We ran PBEsol ΔSCF on r²SCAN+rVV10 geometries on a C atom (bonded to H, N and C; one of 2 alike) of intact adsorbed pyridine on clean (001)-oriented monoclinic HfO2 surface (at a coverage of 0.95/nm²) (remark: its lab check passed, but had no case like this; the surface is metastable, as it has a lower form; a bond of the surface opens) and found that its E_B(C 1s) (adsorbate-free surface E_vac = 0, calibrated to one experimental line) is 291.76 eV. We ran PBEsol ΔSCF on r²SCAN+rVV10 geometries on a C atom (bonded to H and 2 C, and to Mo of the surface; one of 4 alike) of intact adsorbed MgCp2 on uncovered (110) face of molybdenum (at a coverage of 0.89/nm²) (remark: its lab check passed, but had no case like this; partly dissociated, with a bond stretched by over 18%) and found that its C 1s core-electron binding energy (CEBE) from E_F on a scale anchored to one measured line is 283.93 eV. When a C atom (in C5H9N2, which has no bond to the surface; bonded to H and 2 N) of reacted 1,3-dimethylimidazol-2-ylidene (turned into C5H9N2 (with H from the slab, with no bond to the surface)) on OH-terminated α-cristobalite SiO2(101) bearing 4.9 single Si–OH groups per square nanometer (at a coverage of 0.61/nm²) is calculated with HSE06 ΔSCF on r²SCAN+rVV10 geometries (remark: its lab check passed, but had no case like this; other products may be lower), the E_B(C 1s) (adsorbate-free surface E_vac = 0, calibrated to one experimental line) is 293.14 eV. When a C atom (in C8H13Pt; bonded to 3 H and Pt, and to W of the surface) of reacted Pt(MeCp)Me3 (split into C8H13Pt (on W) and CH3 (on W)) on bare W(110) (coverage 0.88 per nm²) is calculated with r²SCAN ΔSCF on r²SCAN+rVV10 geometries (remark: its lab check passed, but had no case like this; other products may be lower), the C 1s core-electron binding energy (CEBE) from E_F on a scale anchored to one measured line is 283.87 eV. We ran RPBE ΔSCF on r²SCAN+rVV10 geometries on a C atom (in CHF3, which has no bond to the surface; bonded to H and 3 F) of reacted CF3 (turned into CHF3 (with H from the slab, with no bond to the surface)) on Ru(0001) fully covered with fcc-site H (at a coverage of 0.99/nm²) (remark: its lab check passed, but had no case like this; other products may be lower) and found that its C 1s core-electron binding energy (CEBE) from E_F on a scale anchored to one measured line is 291.71 eV. We ran r²SCAN ΔSCF on r²SCAN+rVV10 geometries on a C atom (bonded to 3 H and C; one of 4 alike) of intact adsorbed Hf(NEtMe)4 on clean α-Al2O3(0001) surface (at a coverage of 0.73/nm²) (remark: its lab check passed, but had no case like this) and found that its E_B(C 1s) (adsorbate-free surface E_vac = 0, calibrated to one experimental line) is 289.58 eV. When a C atom (in C4H12NSi; bonded to 3 H and C; one of 2 alike) of the adsorbed product of the step Si-H* + SiH2(NEt2)2 → Si-SiH2(NEt2)* + HNEt2 on H–Si(100)(2×1) with one Si–H bond per dimer atom (at a coverage of 0.85/nm²) is calculated with PBEsol ΔSCF on r²SCAN+rVV10 geometries (remark: its lab check passed, but had no case like this; the product may have lower forms), the E_B(C 1s) (adsorbate-free surface E_vac = 0, calibrated to one experimental line) is 289.44 eV. When a C atom (in C5H13O2Si; bonded to 2 H and 2 C) of the adsorbed product of the step N-H* + Si(nPr)(OMe)3 → N-Si(nPr)(OMe)2* + MeOH on β-Si3N4(0001) with 6.0 NH2 and 6.0 NH per nm² (coverage 0.67 per nm²) is calculated with r²SCAN ΔSCF on r²SCAN+rVV10 geometries (remark: its lab check passed, but had no case like this; the product may have lower forms), the E_B(C 1s) (adsorbate-free surface E_vac = 0, calibrated to one experimental line) is 289.24 eV.